SnGe3 (Imm2), (010) surface, 13.7 Å film, hydrogen-capped
functional: GGA-PBEsol
work function: 4.29 eV